| compound | space group | method | result |
|---|---|---|---|
| Ba$_{2}$Au$_{6}$SiBi | No. 166 | r2SCAN meta-GGA | states at the Fermi level per eV per atom of its element (Ba 5d) 0.31; states at the Fermi level per eV per atom of its element (Au 5d) 0.046; states at the Fermi level per eV per atom of its element (Si 3p) 0.30; states at the Fermi level per eV per atom of its element (Bi 6s) 0.026; states at the Fermi level per eV per atom of its element (Bi 6p) 0.30 |
| Cu$_{4}$(PO$_{4}$)$_{3}$ | No. 15 | r2SCAN meta-GGA | states at the Fermi level per eV per atom of its element (Cu 3d) 0.67; states at the Fermi level per eV per atom of its element (P 3p) 0.010; states at the Fermi level per eV per atom of its element (O 2p) 0.14 |
| Fr$_{3}$Ag$_{2}$Br$_{7}$ | No. 139 | r²SCAN+rVV10 | states at the Fermi level per eV per atom of its element (Ag 4d) 0.31; states at the Fermi level per eV per atom of its element (Br 4p) 0.23 |
| Y6RuPd5 | Cmmm | r2SCAN meta-GGA | states at the Fermi level per eV per atom of its element (Y 4d) 0.56; states at the Fermi level per eV per atom of its element (Ru 4d) 0.65; states at the Fermi level per eV per atom of its element (Pd 4d) 0.18 |
| PdPt$_{3}$In$_{2}$Te$_{6}$ | No. 164 | r²SCAN+rVV10 | states at the Fermi level per eV per atom of its element (Pd 4d) 0.47; states at the Fermi level per eV per atom of its element (Pt 5d) 0.15; states at the Fermi level per eV per atom of its element (In 5s) 0.12; states at the Fermi level per eV per atom of its element (In 5p) 0.42; states at the Fermi level per eV per atom of its element (Te 5s) 0.032; states at the Fermi level per eV per atom of its element (Te 5p) 0.28 |
| Ni$_{12}$CuGa$_{3}$ | No. 123 | r2SCAN meta-GGA | states at the Fermi level per eV per atom of its element (Ni 3d) 0.66; states at the Fermi level per eV per atom of its element (Cu 3d) 0.36; states at the Fermi level per eV per atom of its element (Ga 4s) 0.11; states at the Fermi level per eV per atom of its element (Ga 4p) 0.15 |
| Ac$_{3}$AgHg$_{2}$ | No. 65 | r2SCAN meta-GGA | states at the Fermi level per eV per atom of its element (Ac 6d) 1.24; states at the Fermi level per eV per atom of its element (Ac 5f) 0.14; states at the Fermi level per eV per atom of its element (Ag 4d) 0.078; states at the Fermi level per eV per atom of its element (Hg 5d) 0.041 |
| ScIrGa$_{2}$ | No. 11 | r2SCAN meta-GGA | states at the Fermi level per eV per atom of its element (Sc 3d) 0.78; states at the Fermi level per eV per atom of its element (Ir 5d) 0.49; states at the Fermi level per eV per atom of its element (Ga 4s) 0.035; states at the Fermi level per eV per atom of its element (Ga 4p) 0.36 |
| Ba$_{2}$Pd$_{2}$Pt | No. 71 | r2SCAN meta-GGA | states at the Fermi level per eV per atom of its element (Ba 5d) 0.13; states at the Fermi level per eV per atom of its element (Pd 4d) 0.18; states at the Fermi level per eV per atom of its element (Pt 5d) 0.30 |
| Ca3PdAl3 | C2/m | r2SCAN meta-GGA | states at the Fermi level per eV per atom of its element (Ca 3d) 0.42; states at the Fermi level per eV per atom of its element (Pd 4d) 0.15; states at the Fermi level per eV per atom of its element (Al 3p) 0.61 |
| Pt$_{4}$ZnAl$_{3}$ | No. 139 | r2SCAN meta-GGA | states at the Fermi level per eV per atom of its element (Pt 5d) 0.28; states at the Fermi level per eV per atom of its element (Zn 3d) 0.008; states at the Fermi level per eV per atom of its element (Al 3p) 0.28 |
| BaPt$_{2}$Si | No. 62 | r2SCAN meta-GGA | states at the Fermi level per eV per atom of its element (Ba 5d) 0.26; states at the Fermi level per eV per atom of its element (Pt 5d) 0.15; states at the Fermi level per eV per atom of its element (Si 3p) 0.30 |